Cu2O(100) slab with 5.6 bridge-bonded OH per nm² (native Cu oxide model), reaction [C4H9S]* + Ru(EtCp)2 → EtCp* + [C4H9S]Ru(EtCp) (Ru(EtCp)2 = bis(ethylcyclopentadienyl)ruthenium) at a full inhibitor layer of butanethiol (bound by BuSH + OH* → C4H9S* + H2O; 5.6 per nm²), simulation cell cross-section 1.43 nm² | rev-vdW-DF2//r2SCAN+rVV10 (remark: not checked against measurements; a surface atom is drawn up, over an unknown barrier; an inhibitor lifts off the surface, over an unknown barrier; crowded by its periodic images; from a constrained structure, not a true saddle) | activation barrier from the adsorbed state: 6.15 eV